With r²SCAN+rVV10, we obtain for a (001) slab of monoclinic Ag1 Al4 In1 Te8 (C2, no. 5) (terminated by a half layer of Te over Te and AgAl, from the bulk band edges) an electron affinity of 5.01 eV.
With hybrid DFT (HSE06), we obtain for a (110) slab of tetragonal In2 S2 Te1 (I41md, no. 109) (terminated by In over a half layer of S and Te, from the bulk band edges) an electron affinity of 3.57 eV.
Calculations on a (20-1) slab of monoclinic MnC2O4·2H2O (C2/c, no. 15) (terminated by 2 H over O, from the bulk band edges) with r²SCAN+U+rVV10 yield an electron affinity of 2.51 eV.
With DFT (r2SCAN), we obtain for a (001) slab of monoclinic As1 Ru1 Te1 (P21/c, no. 14) (terminated by Te over As, from the bulk band edges) an electron affinity of 4.05 eV.
Calculations on a (110) slab of monoclinic europium aluminum borate (C2, no. 5) (terminated by O over O, B and O, from the bulk band edges) with DFT (r2SCAN) yield an electron affinity of 7.11 eV.
With DFT (r2SCAN), we obtain for a (102) slab of tetragonal Hg1 Mg1 S4 Zn2 (I-42m, no. 121) (terminated by Hg1 Mg1 S4 Zn2 over Hg1 Mg1 S4 Zn2, from the bulk band edges) an electron affinity of 4.22 eV.
With hybrid DFT (HSE06), we obtain for a (100) slab of cubic B6 O12 Te1 Zn4 (I-43m, no. 217) (terminated by a half layer of B over 2 Zn, from the bulk band edges) an electron affinity of 2.33 eV.
With DFT (r2SCAN), we obtain for a (010) slab of triclinic Cu1 La1 O8 W2 (P-1, no. 2) (terminated by O over O, from the bulk band edges) an electron affinity of 3.99 eV.
Calculations on a (100) slab of tetragonal Na1 Rb1 S1 (P4/nmm, no. 129) (terminated by a half layer of Na1 Rb1 S1 over Na1 Rb1 S1, from the bulk band edges) with hybrid DFT (HSE06) yield an electron affinity of 0.83 eV.
Calculations on a (001) slab of monoclinic Cu1 O6 Pt1 Sr3 (C2/c, no. 15) (terminated by a half layer of O over a half layer of Pt, O, a half layer of O and Sr, from the bulk band edges) with hybrid DFT (HSE06) yield an electron affinity of 2.62 eV.
With hybrid DFT (HSE06), we obtain for a (110) slab of tetragonal Ga2 Ge1 S1 (I-42d, no. 122) (terminated by Ga2 Ge1 S1 over Ga2 Ge1 S1, from the bulk band edges) an electron affinity of 3.80 eV.
With hybrid DFT (HSE06), we obtain for a (110) slab of sillenite-type Bi12GeO20 (terminated by a half layer of Bi over 3 O, from the bulk band edges) an electron affinity of 2.55 eV.
Calculations on a (010) slab of PuBr3-type dysprosium(III) chloride (terminated by Cl over 2 Cl, from the bulk band edges) with hybrid DFT (HSE06) (remark: 4f levels left out) yield an electron affinity of 3.60 eV.
With hybrid DFT (HSE06), we obtain for a (100) slab of cubic double perovskite Ba2CaMoO6 (terminated by O over 2 Ba, from the bulk band edges) an electron affinity of 1.91 eV.
Calculations on the (01-11) surface of Sr3ZnNb2O9 (P-3m1) (ending in ZnNb2O6 over Sr3O3, from the bulk band edges) with DFT (r2SCAN) yield an electron affinity of 2.95 eV.
With hybrid DFT (HSE06), we obtain for a (100) slab of orthorhombic Al1 Mo1 O7 V1 (Pnma, no. 62) (terminated by O over MoO2, from the bulk band edges) an electron affinity of 5.90 eV.